1. BaOsF6 [R-3m], (11-20) surface, 11.3 Å film: r2SCAN+rVV10 maximum site-projected spin moment 1.183 μB
2. (100)-oriented perovskite EuCrO3 surface, 8.1 Å slab: HSE06 hybrid DFT (remark: not the ground state) maximum site-projected spin moment 6.100 μB